DFT results

Task: estimate the PBEsol on r2SCAN geometries result for Al on N's site (2.4 Å into the monoclinic HfO2(010) from the electrode's outer plane; nearest its centre are Al at 0.0 Å, O at 1.8 Å and O at 1.9 Å) in a stack of monoclinic HfO2(010) between TiN(001) electrodes with 3.7 more O per nm² (remark: atoms' shifts narrowly missed their lab check; one small model of the interface; includes a wider rearrangement of the stack; atoms move off their sites).
Answer: initial-state Ti 2p binding-energy shift caused by the defect (one atom 3.3 Å from the defect's centre, the higher in value of 2 sorts there) -0.46 eV, initial-state Ti 2p binding-energy shift caused by the defect (one atom 3.4 Å from the defect's centre) -0.57 eV, initial-state Hf 4f binding-energy shift caused by the defect (one atom 3.5 Å from the defect's centre) 0.15 eV and initial-state N 1s binding-energy shift caused by the defect (one atom 3.6 Å from the defect's centre) 0.12 eV